Q: What does optPBE-vdW give for neutral interstitial F in Cd3 Mg1 Se1 Te3 (No. 156) (32 atoms per supercell, pure elements as reference) (remark: doubtful: it includes the strain energy of another functional's geometry)?
A: The formation enthalpy is -2.96 eV.

Q: What does r2SCAN meta-GGA give for the (100) surface of SrNbNO2 (I4cm) (11.1 Å film)?
A: The E_vac − E_VBM is 5.09 eV.

Q: What does r²SCAN+D3(BJ)-ATM give for the (11-20) surface of ThCd2 (P6/mmm) (12.5 Å film)?
A: The surface energy σ is 1.15 J/m^2.

Task: estimate the DFT (PBEsol) result for Ga substituting for Hg in HgGeSe (P3m1) (11.1% Ga).
Answer: a 3.864 Å, lattice parameter c 5.368 Å, mean dopant-site bond length (CN = 6) 2.947 Å and change in average atomic volume -0.694 %

Task: estimate the DFT-LDA result for a nanosheet of C3N2H4I (No. 12) (thickness 1 layer).
Answer: calculated E_gap 2.48 eV

Q: What does BEEF-vdW give for O4 Sn3 Zn1 (No. 38)?
A: The effective mass of electrons is 0.58 mₑ.

Task: estimate the DFT (PBEsol) result for the (001) surface of Fr1 Rb2 Ta1 Te4 (No. 121) (slab thickness = 9.2 Å).
Answer: surface energy σ 0.13 J/m^2

Task: estimate the vdW-DF2 result for a nanosheet of Hf1 S2 Se2 V1 (No. 6) (thickness 1 layer) (remark: doubtful: it includes the strain energy of another functional's geometry).
Answer: E_f -1.05 eV atom⁻¹

Q: What does DFT (PBEsol) give for N substituting for O (site 2 of 4) in SiO2 (Pmma) (1 in 24)?
A: The substitution energy is 5.36 eV.

Q: What does r²SCAN+rVV10 give for the (110) surface of Fe3Ge (Fm-3m) (8.0 Å film)?
A: The DOS near E_F (about ±0.2 eV) is 0.724 states/eV per atom, the spin polarization near the Fermi level is -44.02 % and the highest spin magnetic moment among all atomic sites is 2.862 μ_B.

Q: What does rVV10 give for a nanosheet of S2 Se2 Sn1 Zr1 (No. 31) (3 layers thick)?
A: The cleavage energy E_cl is 0.38 J/m^2.

Task: estimate the DFT (PBEsol) result for a neutral Si vacancy in BaAu2GaSi (P4/nmm) (30-atom cell, from the pure elements).
Answer: formation enthalpy 0.88 eV

Task: estimate the r2SCAN meta-GGA result for a nanosheet of Cl2 Ge1 Y2.
Answer: electron affinity 4.04 eV

Q: What does AM05 give for SrCaRuCuZn6 (Cm) (remark: doubtful: it includes the strain energy of another functional's geometry)?
A: The E_f is 0.01 eV atom⁻¹.

Task: estimate the r²SCAN+rVV10 result for Au substituting for Ni in Ir2CoNiAl4 (P4/mmm) (1 in 4).
Answer: substitution energy 0.95 eV

Task: estimate the r2SCAN meta-GGA result for a S-for-I substitution in matlockite-type BaFI (doped with 12.5% sulfur).
Answer: M_tot per cell 1 μ_B and highest spin magnetic moment among all atomic sites 0.521 μ_B